Calculated properties

At the hybrid DFT (HSE06) level, tetragonal Hf3Ge2 (P4/mbm, No. 127) shows a density of states within about 0.4 eV of the Fermi energy of 0.492 states/eV per atom.
At the DFT (PBEsol) level, a tetragonal Sr3MgIn2(110) slab (P4/mmm, No. 123) (5.7 Å slab) (remark: doubtful: this method may have relaxed the cell to another structure than the given one) shows a surface energy σ of 0.57 J/m2.
According to TASK, a rhombohedral Nb4W3(0001) slab (R-3m, No. 166) (6.5 Å slab) has a work function Φ of 3.64 eV.
At the DFT (PBEsol) level, tetragonal CaZnGa3 (I-4m2, No. 119) shows a lowest Γ-point phonon frequency excluding acoustic modes (imaginary reported as negative) of 60.88 cm-1.